## monoclinic SnSc₂Te₅ (Cm)
PET-MAD, harmonic, on a structure that the potential relaxed and DFT didn't results
frequency of the softest zone-centre optic mode with a machine-learning interatomic potential (negative when imaginary): 10 1/cm
highest Γ-point phonon frequency without LO-TO splitting (machine-learning potential): 267 1/cm
minimum phonon frequency over cell-doubling q-points with a machine-learned interatomic potential (negative values denote imaginary frequencies): 4 1/cm
most negative phonon frequency (MLIP, 0 if no imaginary modes): 0 1/cm
highest phonon wavenumber calculated with a machine-learning force field: 267 1/cm
average vibrational frequency calculated with a machine-learned force field: 112 1/cm

## Ga7Ge2 (P-1)
PET-MAD, harmonic, on a structure that the potential relaxed and DFT didn't results
frequency of the softest zone-centre optic mode with a machine-learning interatomic potential (negative when imaginary): 23 1/cm
highest Γ-point phonon frequency without LO-TO splitting (machine-learning potential): 308 1/cm
minimum phonon frequency over cell-doubling q-points with a machine-learned interatomic potential (negative values denote imaginary frequencies): 12 1/cm
most negative phonon frequency (MLIP, 0 if no imaginary modes): 0 1/cm
highest phonon wavenumber calculated with a machine-learning force field: 308 1/cm
average vibrational frequency calculated with a machine-learned force field: 143 1/cm

## orthorhombic AlInCuTe₄ (C222₁)
PET-MAD, harmonic, on a structure that the potential relaxed and DFT didn't results
frequency of the softest zone-centre optic mode with a machine-learning interatomic potential (negative when imaginary): 7 1/cm
highest Γ-point phonon frequency without LO-TO splitting (machine-learning potential): 343 1/cm
minimum phonon frequency over cell-doubling q-points with a machine-learned interatomic potential (negative values denote imaginary frequencies): -2 1/cm
highest phonon wavenumber calculated with a machine-learning force field: 343 1/cm

## orthorhombic Zr₂SiN₄ (Pmma)
PET-MAD, harmonic, on a structure that the potential relaxed and DFT didn't results
frequency of the softest zone-centre optic mode with a machine-learning interatomic potential (negative when imaginary): 76 1/cm
highest Γ-point phonon frequency without LO-TO splitting (machine-learning potential): 824 1/cm
minimum phonon frequency over cell-doubling q-points with a machine-learned interatomic potential (negative values denote imaginary frequencies): 38 1/cm
most negative phonon frequency (MLIP, 0 if no imaginary modes): 0 1/cm
highest phonon wavenumber calculated with a machine-learning force field: 859 1/cm
average vibrational frequency calculated with a machine-learned force field: 433 1/cm

## tetragonal Al₄Ge₃ (P-4m2)
PET-MAD, harmonic, on a structure that the potential relaxed and DFT didn't results
frequency of the softest zone-centre optic mode with a machine-learning interatomic potential (negative when imaginary): 11 1/cm
highest Γ-point phonon frequency without LO-TO splitting (machine-learning potential): 370 1/cm
minimum phonon frequency over cell-doubling q-points with a machine-learned interatomic potential (negative values denote imaginary frequencies): 5 1/cm
most negative phonon frequency (MLIP, 0 if no imaginary modes): 0 1/cm
highest phonon wavenumber calculated with a machine-learning force field: 370 1/cm
average vibrational frequency calculated with a machine-learned force field: 199 1/cm

## orthorhombic AuNi₂Fe (Cmcm)
PET-OMat, harmonic, on a structure that the potential relaxed and DFT didn't results
frequency of the softest zone-centre optic mode with a machine-learning interatomic potential (negative when imaginary): 8 1/cm
highest Γ-point phonon frequency without LO-TO splitting (machine-learning potential): 284 1/cm
minimum phonon frequency over cell-doubling q-points with a machine-learned interatomic potential (negative values denote imaginary frequencies): 3 1/cm
most negative phonon frequency (MLIP, 0 if no imaginary modes): 0 1/cm
highest phonon wavenumber calculated with a machine-learning force field: 300 1/cm
average vibrational frequency calculated with a machine-learned force field: 172 1/cm

## rhombohedral Zr₂OSe₃ (R-3m), element: O
PET-MAD, harmonic, on a structure that the potential relaxed and DFT didn't results
frequency of the softest zone-centre optic mode with a machine-learning interatomic potential (negative when imaginary): 13 1/cm
highest Γ-point phonon frequency without LO-TO splitting (machine-learning potential): 563 1/cm
minimum phonon frequency over cell-doubling q-points with a machine-learned interatomic potential (negative values denote imaginary frequencies): 7 1/cm
most negative phonon frequency (MLIP, 0 if no imaginary modes): 0 1/cm
highest phonon wavenumber calculated with a machine-learning force field: 563 1/cm
average vibrational frequency calculated with a machine-learned force field: 192 1/cm

## monoclinic TiZr₂N₄ (C2/m)
PET-MAD, harmonic, on a structure that the potential relaxed and DFT didn't results
frequency of the softest zone-centre optic mode with a machine-learning interatomic potential (negative when imaginary): 81 1/cm
highest Γ-point phonon frequency without LO-TO splitting (machine-learning potential): 776 1/cm
minimum phonon frequency over cell-doubling q-points with a machine-learned interatomic potential (negative values denote imaginary frequencies): 55 1/cm
most negative phonon frequency (MLIP, 0 if no imaginary modes): 0 1/cm
highest phonon wavenumber calculated with a machine-learning force field: 777 1/cm
average vibrational frequency calculated with a machine-learned force field: 387 1/cm

## orthorhombic Mo₂YN₅ (Pmmn)
PET-MAD, harmonic, on a structure that the potential relaxed and DFT didn't results
frequency of the softest zone-centre optic mode with a machine-learning interatomic potential (negative when imaginary): 73 1/cm
highest Γ-point phonon frequency without LO-TO splitting (machine-learning potential): 975 1/cm
minimum phonon frequency over cell-doubling q-points with a machine-learned interatomic potential (negative values denote imaginary frequencies): 41 1/cm
most negative phonon frequency (MLIP, 0 if no imaginary modes): 0 1/cm
highest phonon wavenumber calculated with a machine-learning force field: 1015 1/cm
average vibrational frequency calculated with a machine-learned force field: 399 1/cm

## monoclinic IrTiF₅ (C2/m)
PET-OMat, harmonic, on a structure that the potential relaxed and DFT didn't results
frequency of the softest zone-centre optic mode with a machine-learning interatomic potential (negative when imaginary): -103 1/cm
highest Γ-point phonon frequency without LO-TO splitting (machine-learning potential): 764 1/cm
minimum phonon frequency over cell-doubling q-points with a machine-learned interatomic potential (negative values denote imaginary frequencies): -108 1/cm
most negative phonon frequency (MLIP, 0 if no imaginary modes): -108 1/cm
highest phonon wavenumber calculated with a machine-learning force field: 764 1/cm

## orthorhombic RuAlBiTe₅ (Pmn2₁)
PET-MAD, harmonic, on a structure that the potential relaxed and DFT didn't results
frequency of the softest zone-centre optic mode with a machine-learning interatomic potential (negative when imaginary): 4 1/cm
highest Γ-point phonon frequency without LO-TO splitting (machine-learning potential): 390 1/cm
minimum phonon frequency over cell-doubling q-points with a machine-learned interatomic potential (negative values denote imaginary frequencies): 2 1/cm
most negative phonon frequency (MLIP, 0 if no imaginary modes): 0 1/cm
highest phonon wavenumber calculated with a machine-learning force field: 391 1/cm
average vibrational frequency calculated with a machine-learned force field: 135 1/cm

## monoclinic Pb₇C₂ (P2₁/m)
PET-MAD, harmonic, on a structure that the potential relaxed and DFT didn't results
frequency of the softest zone-centre optic mode with a machine-learning interatomic potential (negative when imaginary): 6 1/cm
highest Γ-point phonon frequency without LO-TO splitting (machine-learning potential): 1622 1/cm
minimum phonon frequency over cell-doubling q-points with a machine-learned interatomic potential (negative values denote imaginary frequencies): 3 1/cm
most negative phonon frequency (MLIP, 0 if no imaginary modes): 0 1/cm
highest phonon wavenumber calculated with a machine-learning force field: 1648 1/cm
average vibrational frequency calculated with a machine-learned force field: 238 1/cm

## trigonal Bi₃Pd₃Y (P3m1)
PET-MAD, harmonic, on a structure that the potential relaxed and DFT didn't results
frequency of the softest zone-centre optic mode with a machine-learning interatomic potential (negative when imaginary): 5 1/cm
highest Γ-point phonon frequency without LO-TO splitting (machine-learning potential): 224 1/cm
minimum phonon frequency over cell-doubling q-points with a machine-learned interatomic potential (negative values denote imaginary frequencies): -33 1/cm
most negative phonon frequency (MLIP, 0 if no imaginary modes): -33 1/cm
highest phonon wavenumber calculated with a machine-learning force field: 224 1/cm

## monoclinic ScSrO₂ (P2₁/m)
PET-MAD, harmonic, on a structure that the potential relaxed and DFT didn't results
frequency of the softest zone-centre optic mode with a machine-learning interatomic potential (negative when imaginary): 15 1/cm
highest Γ-point phonon frequency without LO-TO splitting (machine-learning potential): 646 1/cm
minimum phonon frequency over cell-doubling q-points with a machine-learned interatomic potential (negative values denote imaginary frequencies): 6 1/cm
most negative phonon frequency (MLIP, 0 if no imaginary modes): 0 1/cm
highest phonon wavenumber calculated with a machine-learning force field: 662 1/cm
average vibrational frequency calculated with a machine-learned force field: 297 1/cm

## hexagonal CuRhRaH₆ (P6₃/m)
PET-MAD, harmonic, on a structure that the potential relaxed and DFT didn't results
frequency of the softest zone-centre optic mode with a machine-learning interatomic potential (negative when imaginary): 31 1/cm
highest Γ-point phonon frequency without LO-TO splitting (machine-learning potential): 1831 1/cm
minimum phonon frequency over cell-doubling q-points with a machine-learned interatomic potential (negative values denote imaginary frequencies): 21 1/cm
most negative phonon frequency (MLIP, 0 if no imaginary modes): 0 1/cm
highest phonon wavenumber calculated with a machine-learning force field: 1832 1/cm
average vibrational frequency calculated with a machine-learned force field: 711 1/cm

## YNi2Au3 (C2221)
PET-MAD, harmonic, on a structure that the potential relaxed and DFT didn't results
frequency of the softest zone-centre optic mode with a machine-learning interatomic potential (negative when imaginary): 55 1/cm
highest Γ-point phonon frequency without LO-TO splitting (machine-learning potential): 277 1/cm
minimum phonon frequency over cell-doubling q-points with a machine-learned interatomic potential (negative values denote imaginary frequencies): 40 1/cm
most negative phonon frequency (MLIP, 0 if no imaginary modes): 0 1/cm
highest phonon wavenumber calculated with a machine-learning force field: 277 1/cm
average vibrational frequency calculated with a machine-learned force field: 125 1/cm